Calculations on the reaction O-H* + Ru(chd)(CO)3 → O-Ru(CO)3(chd·H)* (Ru(chd)(CO)3 = tricarbonyl(1,3-cyclohexadiene)ruthenium) at a full inhibitor layer of bis(dimethylamino)dimethylsilane (bound by SiMe2(NMe2)2 + H* → SiC4H12N* + C2H7N; 0.7 per nm²) on methylated amorphous SiO2 (a model of SiOCH), with 2.8 Si-CH3 and 1.4 OH per nm² (1.45 nm² cell, gas at 10 Pa) with transition-state theory on rev-vdW-DF2//r2SCAN+rVV10 (remark: not checked against measurements; from a constrained structure, not a true saddle; one patch of a glass that a learned potential made; the final products' energy is unknown; the slab may have a lower form; with estimated vibrations) yield a log10(net TOF / s⁻¹) at 150 °C, without competing reactions of -36.2, a log10(net TOF / s⁻¹) at 250 °C, without competing reactions of -29.8 and a log10(net TOF / s⁻¹) at 350 °C, without competing reactions of -25.4.
With ωB97M-V//ωB97X-D3(BJ), we obtain for the dissociation of Mo(CF₃)Cl₅⁻ into Mo(CF₃)Cl₄ and Cl⁻ in the gas phase (remark: not checked against measurements; far from the other functionals) an energy of dissociation at 0 K of 2.47 eV.
Calculations on Si–N bond cleavage by aqueous H₂F₃⁻ in the silicon nitride cluster model Si(OH)₃-N(SiH₃)₂ (3 extra explicit H2O, [etchant] = 1 M, associative pathway) with ωB97M-V/C-PCM//B3LYP-D4 (remark: this method missed its lab check) yield a Gibbs free energy of association of the separated reactants into the reactant complex at 25 °C of 11.9 kJ mol⁻¹, a ΔG of TS1 for Si-F bond formation at 25 °C with respect to the separate reactants of 48.3 kJ mol⁻¹, a G(first intermediate, adduct) − G(separated reactants) at 25 °C of 45.2 kJ mol⁻¹, a Gibbs free energy of the second transition state (H transfer) relative to the separated reactants at 25 °C of 62.0 kJ mol⁻¹, a Gibbs free energy of the second intermediate (adduct) relative to the separated reactants at 25 °C of 16.3 kJ mol⁻¹ and a free energy of the third transition state (Si-N bond breaking) with respect to the isolated reactants at 25 °C of 19.8 kJ mol⁻¹.
Calculations on N on S's site beside a vacancy of S in the same plane in free-standing monolayer 2H-MoS2 with DFT-HSE06 (remark: not checked against measurements) yield a binding energy Eb for neutral pair from neutral constituents (positive means attraction) of 0.11 eV.
Calculations on an O vacancy with added NH near the interface of amorphous Al2O3 on amorphous InGaZnO4 (1.5 Å into the amorphous InGaZnO4 from interface 1) with HISS (remark: one site in one model; the passivant doesn't stay bonded at the defect; includes a wider rearrangement of the stack; the same calculation in HSE06 missed its lab check) yield an ε(+4/+2) − E_VBM, a-InGaZnO₄ of 1.62 eV.
With ωB97X-D3(BJ), we obtain for the gas-phase oxidative addition Rh(hfac)(CO)2 + H2 → RhH2(hfac)(CO)2 (hfac: hexafluoroacetylacetonate) a q_Hirshfeld(Rh) in the first reactant of 0.25 e, a length of the reacting H–H bond in the second reactant of 0.76 Å and a Mayer bond order of the reacting H–H bond in the second reactant of 1.00.
Calculations on the neutral complex [Co(HO₂)₂(H₂O)₃] in water (trigonal bipyramidal, quartet, ligand bound by 2 O, protonated at O ×2; ligand, in any protonation state: peroxide) with B3LYP-D4/C-PCM with no outer waters yield an O–H bond length of the H with the most positive partial charge of 0.971 Å, a ZPE of 279.1 kJ mol⁻¹ and a ligancy of Co of 5.
Calculations on the reaction MoO2Cl2 → MoO2Cl* + Cl* at a full inhibitor layer of butanethiol (bound by BuSH + OH* → C4H9S* + H2O; 3.3 per nm²), less one molecule per cell, on a-HfO₂ slab with 6.7 surface OH per nm² (1.19 nm² surface unit cell) with optB88-vdW//r2SCAN+rVV10 (remark: not checked against measurements; from a constrained structure, not a true saddle; one patch of a glass that a learned potential made) yield a ΔE‡ relative to the separated reactants of -1.03 eV, a reaction barrier from the adsorbed state of 0.17 eV and an increase in TS energy caused by the inhibitor, relative to the uninhibited surface, each at its best site of 0.49 eV.